DFT results

Calculations on a hydroxyl's O at an O vacancy holding two H (charge +2) in amorphous InGaZnO4 of low density (4.75 g/cm³) with HSE06 on r2SCAN geometries (remark: such values missed their lab check; a learned potential made the glass; some sites include a lasting rearrangement of the glass) yield a mean absolute nuclear quadrupole coupling constant C_Q of oxygen-17 across 8 sites of 6.70 MHz, a ¹⁷O NMR quadrupolar coupling magnitude abs(C_Q), lowest of 8 sites of 3.84 MHz, a maximum absolute nuclear quadrupole coupling constant C_Q of oxygen-17 among 8 sites of 8.22 MHz and a 1σ scatter of absolute ¹⁷O C_Q values over 8 sites of 1.48 MHz.
With HSE06 on r2SCAN geometries, we obtain for the O atom (of those within 4 Å) whose 1s level changes most at interstitial H (charge -1) in amorphous In-Ga-Zn oxide (In:Ga:Zn = 10:1:1) (remark: such values missed their lab check; a learned potential made the glass; some sites include a lasting rearrangement of the glass; most sites probably have a lower form) a mean absolute nuclear quadrupole coupling constant C_Q of oxygen-17 across 15 sites of 3.54 MHz, a ¹⁷O NMR quadrupolar coupling magnitude abs(C_Q), lowest of 15 sites of 1.43 MHz, a maximum absolute nuclear quadrupole coupling constant C_Q of oxygen-17 among 15 sites of 5.80 MHz, a 1σ scatter of absolute ¹⁷O C_Q values over 15 sites of 1.39 MHz, a size of the quadrupole coupling C_Q of ¹⁷O (mean over the 6 sites where it's bonded to 3 In) of 4.52 MHz and a mean magnitude of the ¹⁷O quadrupolar coupling constant C_Q over the 4 sites coordinated by 3 In and 1 Ga of 2.99 MHz.